Calculated properties

A Cl_O center in m-ZrO2 (charge +1, on the O site with 3 Zr at 2.05 to 2.16 Å, atom: O with 4 Zr at 2.05 to 2.29 Å, 4.4 Å from the defect) was studied in PBEsol ΔSCF on r2SCAN geometries (remark: such values missed their lab check), where its core-level O 1s binding-energy shift (relative to the same site in the perfect crystal) equals 0.54 eV and its core-level O 1s binding-energy shift (relative to the mean over O's sites in the perfect crystal) equals 0.76 eV. An O atom (neighbours Zn at 2.01 Å (which has 3 O), Ga at 2.02 Å (4 O), Zn at 2.08 Å (4 O), In at 2.19 Å (5 O); 2.51 Å from the defect) at an O vacancy holding one H (charge +1; as H on metal; the missing O was bonded to 1 In, 1 Ga and 1 Zn; nearest metals Ga at 1.8 Å, Zn at 1.9 Å, In at 2.2 Å, Zn at 3.2 Å and Ga at 3.2 Å) in amorphous InGaZnO4 (cooled at 270 K/ps) was studied in LAK ΔSCF on r2SCAN geometries (remark: not checked against measurements; a learned potential made the glass; without the cell's charged background, about 0.2 eV higher per unit of positive charge), where its core-level O 1s binding-energy shift (relative to its element's mean in the defect-free film) equals -0.07 eV. Within PBEsol ΔSCF on r2SCAN geometries, the N_O–V_O complex in α-Al2O3 (R-3c) (charge -1, atom: O with 4 Al at 1.83 to 2.02 Å, 2.6 Å from the defect) (remark: such values missed their lab check) is found to have a core-level O 1s binding-energy shift (relative to the perfect crystal) of -0.65 eV. An O atom (bonded to 1 Si at 1.62 Å and 2 In at 2.25 to 2.32 Å; 4.1 Å from the defect's centre; 0.5 Å into the amorphous InGaZnO4 from the interface) at an O vacancy with added H (charge +1; 2.8 Å into the amorphous SiO2 from the interface) in a stack of amorphous InGaZnO4 with an amorphous SiO2 overlayer (model #2) was studied in r2SCAN ΔSCF on HSE06 geometries (remark: atoms' shifts narrowly missed their lab check; one small model of the interface; atoms move off their sites), where its core-level O 1s binding-energy shift (relative to the mean line inside the amorphous InGaZnO4 without the defect) equals 1.06 eV. An O atom (in C7H11HfO2; bonded to H and Hf; accepting an H bond from O, donating an H bond to O) of the adsorbed product of the step O-Hf(MeCp)2(OMe)* + H2O → O-Hf(MeCp)(OH)(OMe)* + MeCpH (earlier: Hf(MeCp)2Me(OMe) binds at O-H and loses Me as CH4) on OH-terminated α-cristobalite SiO2(101) bearing 4.9 single Si–OH groups per square nanometer (at a coverage of 0.61/nm²) was studied in HSE06 ΔSCF on r2SCAN+rVV10 geometries (remark: not checked against measurements; the product may have lower forms), where its core-level O 1s binding-energy shift (relative to O bonded to 2 H in gaseous H2O) equals -2.65 eV. An O atom (neighbours Zn at 1.97 Å (which has 4 O), Zn at 1.99 Å (4 O), Zn at 2.01 Å (4 O), Zn at 2.03 Å (4 O)) in amorphous In-Ga-Zn oxide (In:Ga:Zn = 1:1:4) (defect-free, quenched sample 3) was studied in r2SCAN ΔSCF (remark: not checked against measurements; a learned potential made the glass), where its core-level O 1s binding-energy shift (relative to its element's mean in the defect-free film) equals -0.48 eV. An O atom (bonded to 1 Si at 1.63 Å and 1 Hf at 1.99 Å with an angle of 103°; 2.2 Å from the defect's centre; 0.5 Å into the amorphous SiO2 from the interface) at interstitial H (charge -1; 1.3 Å into the amorphous SiO2 from the interface) in a stack of monoclinic HfO2(001) slab supported on non-crystalline SiO2 was studied in r2SCAN ΔSCF on HSE06 geometries (remark: atoms' shifts narrowly missed their lab check; one small model of the interface; includes this model's interface dipole; not converged with the cell's size), where its core-level O 1s binding-energy shift (relative to the mean line inside the monoclinic HfO2 without the defect) equals -1.02 eV. An O atom (of a hydroxyl; neighbours In at 2.24 Å (which has 5 O), In at 2.29 Å (6 O), In at 2.31 Å (5 O); H at 0.986 Å; 0.99 Å from the defect) at an O vacancy holding two H (charge +2; as one H on metal and a hydroxyl; the missing O was bonded to 1 In, 1 Ga and 1 Zn; nearest metals Ga at 1.8 Å, Zn at 2.1 Å, In at 2.1 Å, Ga at 3.0 Å and Zn at 3.6 Å) in a-InGaZnO (In:Ga:Zn = 2:1:1) was studied in r2SCAN ΔSCF (remark: a learned potential made the glass; includes a lasting rearrangement of the glass; without the cell's charged background, about 0.2 eV higher per unit of positive charge), where its core-level O 1s binding-energy shift (relative to its element's mean in the defect-free film) equals 1.21 eV. Within PBEsol ΔSCF on r2SCAN+rVV10 geometries, an O atom (in C8H10O2Ru; bonded to C, and to Ti of the surface; O-C 1.19 Å, O-surface Ti 2.24 Å) of the adsorbed product of the step Ru(dmbd)(CO)3 → Ru(dmbd)(CO)2* + CO* (dmbd = 2,3-dimethylbutadiene) on bare TiN(100) (coverage 0.86 per nm²) (remark: not checked against measurements; the product may have lower forms) is found to have a core-level O 1s binding-energy shift (relative to O bonded to C in gaseous Ru(dmbd)(CO)3, after adding the adsorbate-free surface's work function) of -3.35 eV. Within PBEsol ΔSCF on HSE06 geometries, an O atom (bonded to 3 Al at 1.78 to 1.84 Å; 3.4 Å from the defect's centre; 4.6 Å into the amorphous Al2O3 from the interface) at an O vacancy (charge +2; 5.2 Å into the amorphous Al2O3 from the interface) in a stack of a-ZrO2/a-Al2O3 stack (remark: atoms' shifts narrowly missed their lab check; one small model of the interface; includes a wider rearrangement of the stack; includes this model's interface dipole) is found to have a core-level O 1s binding-energy shift (relative to the mean line inside the amorphous ZrO2 without the defect) of 1.98 eV, an initial-state part of the O 1s shift (relative to the mean line inside the amorphous ZrO2 without the defect) of 0.76 eV and a final-state (screening) part of the O 1s shift (relative to the mean line inside the amorphous ZrO2 without the defect) of 1.22 eV. Within HSE06 ΔSCF on r2SCAN+rVV10 geometries, an O atom (bonded to 2 Si of the surface) of reacted H2O2 (split into H2O (with no bond to the surface) and O (on Si)) on silicon (111) surface with one CH3 bonded to every outermost atom (at a coverage of 0.87/nm²) (remark: not checked against measurements; other products may be lower) is found to have a core-level O 1s binding-energy shift (relative to O bonded to H and O in gaseous H2O2) of -6.14 eV. Within PBEsol ΔSCF on r2SCAN+rVV10 geometries, an O atom (in CO; bonded to C) of the adsorbed product of the step Ru(dmbd)(CO)3 → Ru(dmbd)(CO)2* + CO* (dmbd = 2,3-dimethylbutadiene) on pristine cobalt (0001) substrate (at a coverage of 1.19/nm²) (remark: not checked against measurements; the product may have lower forms) is found to have a core-level O 1s binding-energy shift (relative to O bonded to C in gaseous Ru(dmbd)(CO)3, after adding the adsorbate-free surface's work function) of -3.25 eV.